CaPd2Ga2 in Fddd, (101) surface | r2SCAN meta-GGA | work function φ 3.82 eV